NiPt3Si4 (space group Pm) by optB86b-vdW (remark: doubtful: it includes the strain energy of another functional's geometry) → alloy formation enthalpy from the Pnma parent compounds NiSi and PtSi -1.094 meV atom⁻¹
NiPtSi2 (space group Pmn21) by optB86b-vdW (remark: doubtful: it includes the strain energy of another functional's geometry) → alloy formation enthalpy from the Pnma parent compounds NiSi and PtSi 12.94 meV atom⁻¹